Calculated properties

Crystal  Symmetry  System  Method  Remark  Substitution energy [eV]
Ag2Cu3In  P3m1  Mg substitutional on Ag (site 3 of 4), 1/16 substitution  PBEsol  -  -0.63
CdHg2Zn5S8  P3m1  Sb substitutional on S (site 5 of 8), 1/24 substitution  MACE-MPA-0 (machine-learned potential)  -  2.43
tetragonal GeO2  -  Ta substitutional on Ge, 1/8 substitution  MACE-MPA-0 (machine-learned potential)  -  -3.30
Ti3TaC2  P6_3/mmc  P substitutional on C, 1/16 substitution  PBEsol  -  1.19
Na6CdGe2  C2/m  In substitutional on Cd, 1/4 substitution  PBEsol  -  0.17
zircon-type LuVO4  I4_1/amd  Te substitutional on vanadium, 1/8 substitution  PBEsol  -  7.09
CrIr3  Pm-3m  Nb substituting for Cr, 1 in 8  r2SCAN+rVV10  -  -1.26
β-Ge3N4  P63/m  Sc substituting for Ge, 1 in 12  HSE06  doubtful: it includes the strain energy of another functional's geometry  -0.65
Pd2AuSe3  P-3m1  Sb substitutional on Au, 1/6 substitution  LDA  doubtful: it includes the strain energy of another functional's geometry  -1.18
YPt4GaAl2  R-3m  Si substitutional on Ga, 1/4 substitution  r2SCAN+rVV10  doubtful: it includes the strain energy of another functional's geometry  0.12
Ba2ScPd4Sb3  C222  Rb substitutional on Ba, 1/6 substitution  HSE06  -  2.05
NiAu7  Fm-3m  Pt substitutional on Au (next to 10 Au and 2 Ni), 1/28 substitution  r2SCAN+SOC  -  0.00
Cu3Sn2Bi  P63/mmc  Ge substituting for Sn, 1 in 12  r2SCAN+SOC  -  0.40
Hg2Mo2O7  P-1  W substitutional on Mo (site 1 of 2), 1/8 substitution  PET-MAD-S 1.6 (machine-learned potential)  -  -0.83
MgGa2Se2Te2  P1  Cu substitutional on Mg, 1/5 substitution  rev-vdW-DF2  doubtful: it includes the strain energy of another functional's geometry  2.18
thortveitite (Sc2Si2O7)  C2/m  Pb substitutional on Si, 1/6 substitution  r2SCAN+rVV10  -  7.63
LuAlNb2O8  P1  Hf substitutional on Nb (6-fold site), 1/6 substitution  r2SCAN  doubtful: two programs disagree under PBEsol  0.43
TlCuS  P4/nmm  Cl substitutional on S, 1/8 substitution  SG4  doubtful: it includes the strain energy of another functional's geometry  0.17
InN  F-43m  Re substituting for In, 1 in 16  r2SCAN  doubtful  2.10
β-InSe  P6_3/mmc  Be substitutional on Se, 1/16 substitution  MACE-MPA-0 (machine-learned potential)  doubtful: it includes the strain energy of another functional's geometry  3.70
Li7AuN2  Cmmm  C substitutional on N, 1/12 substitution  PBEsol  -  3.95
Ge2Bi2Te5  R3m  In substitutional on Ge (site 2 of 2), 1/8 substitution  LDA  doubtful: it includes the strain energy of another functional's geometry  -0.31
MgCd4Zn3S8  Pm  Hg substitutional on Cd (site 3 of 4), 1/8 substitution  PET-MAD-S 1.6+D3(BJ) (machine-learned potential)  -  1.20
La6SbBi5  C2/m  As substituting for Bi (site 1 of 3), 1 in 15  PET-MAD-S 1.6 (machine-learned potential)  -  -0.78
L12 Pt3Ag  -  Ta substitutional on Pt, 1/24 substitution  MS-B86bl  doubtful: it includes the strain energy of another functional's geometry  -2.31
Ta2WV3C6  P-1  Cr substitutional on vanadium (site 2 of 2), 1/6 substitution  PBEsol  -  1.34
MgZn3S4  Cm  Hg substitutional on Zn (site 1 of 3), 1/12 substitution  r2SCAN  -  1.63
Ti5CuSb2  C2/c  Fe substitutional on Cu, 1/4 substitution  r2SCAN+rVV10  -  0.41
half-Heusler TiPtGe  F-43m  V substituting for Ti, 1 in 8  LDA  -  1.90
TaNb2MoS8  P-6m2  Sc substituting for Ta, 1 in 4  r2SCAN+D3(BJ)  doubtful: it includes the strain energy of another functional's geometry  -1.01
Al2CO  I-42d  N substitutional on O, 1/8 substitution  HSE06  doubtful: it includes the strain energy of another functional's geometry  4.45
LiNbO3-type ZnTiO3  R3c  Pt substituting for Zn, 1 in 8  MACE-MPA-0 (machine-learned potential)  -  3.98